DFT results

## SiPI (P3m1)
rev-vdW-DF2 results
enthalpy of formation: -0.09 eV/atom